{"compound": "CdMg₇S₅Se₃", "space_group": "P3m1", "method": "N12", "mean electron mass [m_e]": 0.30}
{"compound": "CsKCdO2", "space_group": "C2/m", "method": "r2SCAN meta-GGA", "mean electron mass [m_e]": 0.41}
{"compound": "BaCaOSe", "space_group": "P6₃mc", "method": "BEEF-vdW", "mean electron mass [m_e]": 0.34}
{"compound": "ordered Lu₂Te₂.₅S₀.₅", "space_group": "Pm", "method": "r2SCAN meta-GGA", "remark": "doubtful", "mean electron mass [m_e]": 0.53}